DFT results

With EAM (force field), we obtain for Pt₃W [No. 139] (-0.75% equibiaxial strain in (001)) a lowest optical-branch frequency at the BZ center (negative for an imaginary mode) of 85.44 cm-1.